Q: What does GGA-PBE give for GeZr2O6 (space group #5)?
A: The energy of formation is -2.69 eV per atom.

Q: What does GGA-PBE give for Cd3HgSe2Te2 (space group Pmm2) (-2% biaxial strain in the (001) plane)?
A: The energy relative to the unstrained cell is 3.295 meV/atom and the mean in-plane stress, positive in tension is -0.804 GPa.

Q: What does GGA-PBEsol give for Y2Sc2AlInN6 (space group P2/m) (-4.5% biaxial strain in the (001) plane)?
A: The theoretical smallest direct gap is 0.615 eV.

Task: estimate the GGA-PBEsol result for GaInO3 (space group #161).
Answer: energy of formation -1.79 eV per atom

Task: estimate the r2SCAN meta-GGA result for Ti2Cl3Br3 (space group #6) (remark: doubtful: it includes the strain energy of another functional's geometry).
Answer: energy of formation -1.74 eV per atom

Q: What does GGA-PBEsol give for NiCoHfSi2 (space group #119)?
A: The energy of formation is -0.81 eV per atom.

Q: What does r2SCAN meta-GGA give for zinc silicon nitride (space group #160)?
A: The density is 4.811 g/cm³, the mean distance to the nearest neighbour is 1.775 Å, the lattice constant a is 3.055 Å, the lattice constant c is 15.56 Å and the mean distance from the Zn site to its 4 nearest neighbours is 1.979 Å.

Q: What does GGA-PBEsol give for Zr4Ge3Sn (space group #156)?
A: The energy of formation is -0.14 eV per atom.

Task: estimate the GGA-PBEsol result for Fe6CoPdNi2 (space group P4mm) (-3% uniaxial strain along [100]).
Answer: volume 11.4 Å³ per atom

In the lab, Rb2TiCl6 (Fm-3m) shows a formation enthalpy of -1767 kJ/mol.
Q: What does PET-OMAD-S (machine-learned potential) give for vacancy-ordered double perovskite rubidium hexachlorotitanate (space group #225)?
A: The energy of formation is -1.87 eV per atom.

Task: estimate the GGA-PBEsol result for NiPt2Co2Fe5 (space group #123).
Answer: energy of formation -0.06 eV per atom

Q: What does GGA-PBEsol give for GaAu2 (space group #139)?
A: The density of states within about 0.2 eV of the Fermi level is 0.294 states/eV per atom, the mean Fermi velocity is 10.36 10⁵ m/s, the shear modulus (Hill average) is 9.26 GPa, the Young's modulus (Hill average) is 27.14 GPa, the elastic constant C11 is 134.3 GPa and the elastic constant C12 is 126.6 GPa.